Simulation summary

formula & space group & system & theory & remark & result \\
\hline
fluorinated β-Ga2O3(010), with 2.9 terminal F and 8.7 bridging F per nm² & - & surface Ga atom (bonded to 2 F and 3 O; 1.6 Å below the surface's top heavy atom; one of 4 alike) & r2SCAN on r2SCAN+rVV10 geometries & the surface is metastable, as it has a lower form & Bader charge of Ga (ground state) 2.02 e; Bader charge of Ga (with the core hole, counting its charge) 2.44 e \\
amorphous mixed oxide of indium, gallium and zinc in the atomic proportions 3:1:2 & - & O atom (bonded to 1 In, 1 Ga and 1 Zn; 2.60 Å from the defect) at interstitial H (charge -1; as H on metal; nearest metals Zn at 1.6 Å, Zn at 1.7 Å, Ga at 3.1 Å, In at 3.3 Å and In at 3.3 Å) & r2SCAN & such values missed their lab check; a learned potential made the glass; usually not the lowest form at this charge & quadrupole coupling C_Q of ¹⁷O 4.61 MHz; field-gradient asymmetry η 0.55 \\
silicon (Si) & - & oxygen-aluminum pair (O$_{i}$–Al$_{Si}$), charge -1, atom: Si with 3 Si at 2.30 to 2.34 Å, 1 Al at 2.40 Å and 1 O at 2.95 Å, 2.4 Å from the defect & r2SCAN ΔSCF & such values missed their lab check; one k-point can split like atoms by about 0.3 eV; the frozen core may make Si's shifts 10 to 20% too large & core-level Si 2p binding-energy shift (relative to the perfect crystal) -1.07 eV; initial-state part of the Si 2p shift (relative to the perfect crystal) -1.05 eV; final-state (screening) part of the Si 2p shift (relative to the perfect crystal) -0.02 eV \\
aqueous cleavage of the Si-Ge bond of Si(OSiH3)2(GeH3)-GeH3 (a cluster model of SiGe under its native oxide) by F⁻ & - & extra explicit waters: 3, etchant: 1 M, mechanism: associative & ωB97M-V/C-PCM//B3LYP-D4 & this method missed its lab check; the change with temperature is unreliable; rough, as its top isn't a saddle; ωB97M-V's barriers for Ge and SiGe are far above those from measured etch rates & log10 of the Eyring rate per bond in s⁻¹ (80 °C, 1 mol/L of etchant) 3.8 \\
gaseous NF2Br & - & name: bromodifluoroamine & ωB97M-V//ωB97X-D3(BJ) & - & change in the cation's energy on relaxing from the neutral's geometry -0.72 eV; change in the anion's energy on relaxing from the neutral's geometry (the anion is in loosely held pieces) -1.89 eV \\
gas-phase reaction FeCp2 + H2O → FeCp(OH) + CpH & - & - & PBE0-D3(BJ) & not checked against measurements & reaction enthalpy at 298 K 101.3 kJ/mol; reaction entropy at 298 K and 1 bar 97 J/(mol K) \\
isolated neutral F–Ga atom pair & - & lowest electronic state found, unrestricted calculation & scalar-relativistic LDA & unlike r2SCAN's & net number of unpaired spins (0.8 Å apart) 0.00 \\
reaction SiH$_{2}$I(a) → SiHI(a) + H(a) on PtSi(011), Si termination, b < a < c axis convention & - & - & rev-vdW-DF2 & this method missed its lab check & activation barrier from the adsorbed reactant 0.51 eV \\
amorphous SiN:H containing 20 at.% hydrogen (modeled as Si$_{44}$N$_{62}$H$_{26}$) & - & reaction Si-H + NH3 → Si-NH2 + H2 of one molecule with one Si-H bond, for a single 1.48 Å bond judged typical, the attacked silicon binding hydrogen at 1.48 Å and three nitrogen atoms at 1.71, 1.75 and 1.75 Å, the leaving hydrogen binding 1 Si & transition-state theory on r2SCAN+rVV10 & not checked against measurements; the glass is a bond-switching model; may be several orders of magnitude too high; the highest of 2 saddles; rough, as the saddle's unstable mode wasn't resolved; no tunnelling or back reaction & log10 of the rate constant in s⁻¹ (once the molecule is beside the bond, 25 °C) -21.5; log10 of the rate per bond in s⁻¹ (in equilibrium with the gas at 1 bar, 25 °C) -28.9 \\
the reaction CH2C(C)CC* → CH2CCC* + C* on Ru(0001) & - & - & rev-vdW-DF2 & not checked against measurements & reaction energy (each species adsorbed separately) -0.16 eV \\
gas-phase dissociative ionization e⁻ + SiMeF → SiF⁺ + CH3 + 2 e⁻ & - & - & PBE0-D3(BJ)//ωB97X-D3(BJ) & not checked against measurements & thermochemical threshold energy at 0 K 10.65 eV \\
gas-phase reaction CdF → Cd + F & - & - & a collision-limit estimate on PBE0-D3(BJ) & not checked against measurements & log10 of an upper bound on the high-pressure rate constant in s⁻¹ (200 °C) -13.0; log10 of an upper bound on the high-pressure rate constant in s⁻¹ (300 °C) -8.2; log10 of an upper bound on the high-pressure rate constant in s⁻¹ (400 °C) -4.8 \\
one Sb atom on a free-standing octahedral (1T) PtSe$_{2}$ monolayer missing one Se atom from its upper face & - & where the adatom comes to rest from above, 2D periodic sheet model with 47 atoms & HSE06+rVV10 on r2SCAN+rVV10 geometries & - & highest filled level relative to the vacuum (on the atom's side) -5.73 eV; lowest empty level relative to the vacuum (on the atom's side) -5.37 eV \\
Cr(CO)$_{6}$ on an otherwise clean Cu(111) surface & - & molecular adsorption, coverage 1.14 nm⁻² & r2SCAN+rVV10 & at best metastable, as a reacted form is lower in r2SCAN+rVV10 & net Bader charge on the adsorbate -0.07 e; work function change on adsorption -0.31 eV \\
(Mg, Si)-codoped w-AlN with Mg on 16.7% and Si on 16.7% of cation sites & - & film orientation (0001), -2% biaxial strain, Al$_{32}$Mg$_{8}$Si$_{8}$N$_{48}$ simulation cell, one quasi-random structure & r2SCAN+rVV10 & not checked against measurements & lattice constant a 3.054 Å; lattice constant c 5.041 Å \\
zinc blende Zn0.67Mg0.33O with uncompensated vacancies on 2.08% of the O sites & - & cell and ions relaxed to zero stress, single Zn$_{32}$Mg$_{16}$O$_{47}$ SQS cell & PBEsol & not checked against measurements & energy relative to the wurtzite phase 23.1 meV per formula unit \\
bare Ir(111) & - & reacted trisilylamine (split into H3NSi3 (on Ir) and 6 × H (on Ir)), coverage 0.98 per nm² & r2SCAN on r2SCAN+rVV10 geometries & other products may be lower & work function with the adsorbate 4.64 eV \\
the gas-phase dissociative ionization e⁻ + SiMeBr3 → SiBr3⁺ + CH3 + 2 e⁻ & - & - & ωB97M-V//ωB97X-D3(BJ) & not checked against measurements & thermochemical threshold energy at 0 K 11.44 eV \\
cubic indium(III) oxide & - & gold replacing indium (Au$_{In}$), In position of site symmetry S$_{6}$, defect charge +2 & PBEsol & - & on-site force constant of Au (softest direction) 33.9 eV/Å²; on-site force constant of Au (intermediate direction) 45.0 eV/Å²; on-site force constant of Au (stiffest direction) 45.0 eV/Å² \\
the reaction CpH* → (Cp)* + H* on Al-terminated θ-CuAl2(001) & - & - & RPBE//rev-vdW-DF2 & - & activation barrier from the adsorbed reactant 1.04 eV; energy of the transition state relative to the gas-phase reactant 0.43 eV \\
baddeleyite (zirconium dioxide) & - & carbon interstitial defect (C$_{i}$), charge state +4, C1 symmetry & r2SCAN & the structure may be metastable in r2SCAN & mean distance from C to 3 O neighbours (for the defect's C) 1.283 Å; net spin moment 0 μB \\
4H-SiC & P63mc & Ti on Si's site next to a vacancy of Si, 4H polytype, charge -3, spin 1/2, on the hexagonal site of Si and the quasi-cubic site of Si, about C1 symmetry, nucleus: C with 3 Si at 1.83 Å, with the most spin & HSE06 & - & isotropic ¹³C hyperfine coupling a 126 MHz; axial ¹³C hyperfine coupling b (A∥ = a + 2b) 60.8 MHz; net spin on the atom (in its Voronoi cell) 0.695 electrons; net s spin on the atom (in its PAW sphere) 0.029 electrons; net p spin on the atom (in its PAW sphere) 0.346 electrons \\
reaction Ir(Me-amd)(CO)2(g) + SiH3CH3(g) → IrSi(s) + 3/2 CH3CHNCH3(g) + 1/2 CH2NH(g) + 2 CO(g) + 3/2 H2(g) & - & Me-amd: N,N'-dimethylacetamidinate & optB88-vdW//rev-vdW-DF2 & this method missed its lab check, putting depositions too far uphill & electronic reaction energy 1.17 eV; reaction free energy with each gas at 1 bar (200 °C) -1.25 eV; reaction free energy with each gas at 1 bar (300 °C) -1.70 eV; reaction free energy with each gas at 1 bar (400 °C) -2.14 eV \\
α-cristobalite SiO$_{2}$(101) surface with a single-silanol density of 4.9 nm⁻² & - & reaction O-SiMe3* + H2O2 → O-SiMe2(OMe)* + H2O (oxidant's insertion; following O-H* + SiMe3(NMe2) → O-SiMe3* + HNMe2; the grafted Si is bonded to one O of the surface), surface cell area 1.63 nm² & rev-vdW-DF2//r2SCAN+rVV10 & not checked against measurements & activation barrier (from the adsorbed state) 1.13 eV; transition-state energy (relative to the separated reactants) 0.44 eV; reverse barrier (from the adsorbed products) 4.54 eV \\
gaseous bis(trimethylsilyl)tellurium (Te(SiMe3)2) & - & Te atom (bonded to 2 Si), isolated molecule & HSE06 ΔSCF on r2SCAN+rVV10 geometries & its lab check passed, but lacked some of these elements & core-level Te 3d5/2 binding-energy shift (relative to Te bonded to 2 C in gaseous TeEt2) -0.84 eV \\
a-Al$_{2}$O$_{3}$ (7.2 OH/nm²) & - & reaction O-H* + MoO2Cl2 → O-MoO2Cl* + HCl at a full inhibitor layer of (dimethylamino)trimethylsilane (bound by SiMe3(NMe2) + H* → SiC3H9* + C2H7N; 2.7 per nm²), less one molecule per cell,, 1.11 nm² surface unit cell, gas-phase pressure of 10 Pa & transition-state theory on r2SCAN+rVV10 & not checked against measurements; one patch of a glass that a learned potential made; the slab has a lower form; with estimated vibrations & Arrhenius activation energy of the reaction from the adsorbed state (400 °C) 0.72 eV; log10 of the prefactor of the reaction from the adsorbed state in s⁻¹ (400 °C) 13.2; log10 of the rate constant of the reaction from the adsorbed state in s⁻¹ (400 °C) 7.8; log10 of the reverse rate constant in s⁻¹ (400 °C) 10.6; log10 of the reaction probability per collision (400 °C) 0.0 \\
amorphous In-Ga-Zn oxide (In:Ga:Zn = 1:1:4) & - & Zn atom (bonded to 5 O; 3.70 Å from the defect) at interstitial H (charge -1; as H on metal; nearest metals Zn at 1.7 Å, In at 1.9 Å, Zn at 2.5 Å, In at 2.9 Å and Zn at 3.2 Å) & r2SCAN & not checked against measurements; a learned potential made the glass; usually not the lowest form at this charge; without the cell's charged background, about 0.2 eV higher per unit of positive charge; with the core hole its sign may differ & initial-state Zn 1s binding-energy shift (relative to its element's mean in the defect-free film) -0.05 eV; initial-state Zn 1s binding-energy shift (relative to the same atom without the defect) 0.07 eV \\
amorphous mixed oxide of indium, gallium and zinc in the atomic proportions 2:1:1 & - & O atom (bonded to 1 In and 2 Ga at 1.89 to 2.05 Å), defect-free, melt-quenched sample 4 & r2SCAN & such values missed their lab check; a learned potential made the glass & quadrupole coupling C_Q of ¹⁷O 3.88 MHz; field-gradient asymmetry η 0.40 \\
InGaZnO$_{4}$ (amorphous) & - & Zn atom (neighbours O at 1.92, 1.92, 2.09 and 2.32 Å; nearest metal Zn at 2.83 Å; 2.21 Å from the defect) at an O vacancy (charge +1; the missing O was bonded to 1 In, 1 Ga and 2 Zn; nearest metals Ga at 1.9 Å, Zn at 2.2 Å, Zn at 2.3 Å, In at 2.4 Å and Zn at 3.3 Å) & LAK on r2SCAN geometries & not checked against measurements; a learned potential made the glass; it may ionize in a larger cell; the isotropic part lacks core polarization; this form is never the stable one in HSE06 & isotropic ⁶⁷Zn hyperfine coupling 18.9 MHz; principal ⁶⁷Zn hyperfine value (smallest in size) 12.9 MHz; principal ⁶⁷Zn hyperfine value (middle in size) 17.3 MHz; principal ⁶⁷Zn hyperfine value (largest in size) 26.6 MHz \\
gaseous PbMe & - & name: methyllead & PBE0-D3(BJ)//ωB97X-D3(BJ) & not checked against measurements & vertical ionization energy 6.78 eV; adiabatic ionization energy 6.77 eV; vertical electron affinity 0.64 eV; adiabatic electron affinity 0.68 eV; anion vertical detachment energy 0.70 eV \\
aluminum nitride (AlN) & - & nitrogen self-interstitial (N$_{i}$), charge -2, spin 1/2, about Cs symmetry, nucleus: Al with 4 N at 1.77 to 1.90 Å, 3.1 Å from the atom with the most spin & DD-PBE0 on HSE06 geometries & this charge is never the stable one; the sign means little, as η is near 1 & quadrupole coupling eQVzz/h of ²⁷Al -11.0 MHz \\
dissociation step *Sc(C$_{2}$H$_{5}$)I$_{2}$ → *ScI$_{2}$ + *C$_{2}$H$_{5}$ on the (111) facet of Al$_{3}$Sc terminated by both Al and Sc & - & - & rev-vdW-DF2 & - & Sc-C distance in the transition state (breaking bond) 2.95 Å; magnitude of the transition state's imaginary frequency (rigid slab) 92 cm-1; net Bader charge on the adsorbate in the transition state -0.56 e; zero-point correction to the forward barrier -0.03 eV \\